DFT results

## (110)-oriented silicon in which every top surface atom carries one H atom, etch step (*Si)SiF3 + H2O(g) → *SiH + SiF3(OH)(g) (H2O breaking the last Si-Si back bond; once the site has reacted with 2 HF), simulation box with 1.25 nm² in-plane area
RPBE//r2SCAN+rVV10 results
remark: r2SCAN+rVV10 missed its lab check on barriers
activation barrier (from the adsorbed state): 1.20 eV
transition-state energy (relative to the separated reactants): 1.22 eV

## wurtzite GaN [P6₃mc], P–vacancy complex (P(N)–V(N)), charge -1, atom: Ga with 2 N at 1.99 Å, 1 P at 2.29 Å and 1 Ga at 2.49 Å, 1.7 Å from the defect
r2SCAN ΔSCF results
remark: such values missed their lab check, which had only other elements
core-level Ga 2p binding-energy shift (relative to the perfect crystal): -0.92 eV
initial-state part of the Ga 2p shift (relative to the perfect crystal): -0.36 eV
final-state (screening) part of the Ga 2p shift (relative to the perfect crystal): -0.56 eV

## vacuum-separated ZrO₂ (101) slab containing 4 cation planes and constructed from the non-centrosymmetric orthorhombic structure (space group Pca2_1), c-axis polarization, 37 Å² cell, 3 H₂O added to each surface, 1 H⁺ relocated from the positively poled to the negatively poled surface
r2SCAN+rVV10 results
remark: not checked against measurements
mean bond length in cation layer 1 (counted from the polarization's positive face): 2.112 Å
mean bond length in cation layer 2 (counted from the polarization's positive face): 2.178 Å
mean bond length in cation layer 3 (counted from the polarization's positive face): 2.153 Å
mean bond length in cation layer 4 (counted from the polarization's positive face): 2.150 Å

## B-Nb2O5 [C2/c], As on O's site, on the 8f site with 2 Nb neighbours at a mean 1.94 Å
r2SCAN with HSE06 band edges results
remark: a lower state may be missing; an unsure finite-size correction; the host's gap is unsure; this method missed its lab check
transition level above valence band (+5/+3): 2.98 eV
transition level below conduction band (+5/+3): 1.08 eV

## bare cubic TaN(100), distorted, reaction Ru(dmpd)2 → C14H21Ru* + H* (by C-H scission, on the surface's metal atoms; Ru(dmpd)2 = bis(2,4-dimethylpentadienyl)ruthenium), surface cell area 1.54 nm², p = 10 Pa
transition-state theory on rev-vdW-DF2//r2SCAN+rVV10 results
remark: this method missed its lab check on sticking probabilities; includes a rearrangement of the surface; its electronic state is in doubt; other bonds change too; the adsorbed molecule has a nearly broken bond; the ideal slab's distortion is peculiar to this cell
Arrhenius activation energy of the reaction from the adsorbed state (250 °C): 0.17 eV
log10 of the rate constant of the reaction from the adsorbed state in s⁻¹ (250 °C): 11.5

## gas-phase dissociation Si(O)Me2⁻ → SiMe2 + O⁻
ωB97M-V//ωB97X-D3(BJ) results
remark: not checked against measurements
dissociation energy at 0 K: 5.30 eV

## reduced-density amorphous InGaZnO₄ (ρ = 4.75 g cm⁻³), Zn atom (bonded to 4 O; to 3 O without the defect; 2.86 Å from the defect) at interstitial H (charge +1; as a hydroxyl; nearest metals In at 2.7 Å, In at 2.8 Å, Zn at 2.9 Å, In at 3.2 Å and In at 3.6 Å)
LAK on r2SCAN geometries results
remark: such values missed their lab check; a learned potential made the glass; includes a lasting rearrangement of the glass
quadrupole coupling C_Q of ⁶⁷Zn: 40.4 MHz

## Cu2O(100) with 5.6 bridging OH per nm² (a model of copper's native oxide), tetrakis(dimethylamido)hafnium adsorbed on a full inhibitor layer of aniline (bound by aniline + OH* → C6H6N* + H2O; 4.2 per nm²), less one molecule per cell,, 1.43 nm² cell
r2SCAN+rVV10 results
shortest distance from the molecule's H to an inhibitor's H: 1.97 Å
height of the precursor's Hf above the undisturbed layer's top heavy atom: 1.5 Å
net Bader charge of the adsorbed molecule: 0.02 e